DFT results

| formula | symmetry | case | theory | binding energy for Si_Hf^{×} + Sr_Hf′′ ⇌ (Si_Hf–Sr_Hf)′′ (isolated defects minus complex) [eV] |
|---|---|---|---|---|
| monoclinic HfO2 | P21/c | Si on Hf's site next to Sr on Hf's site | r2SCAN | 0.97 |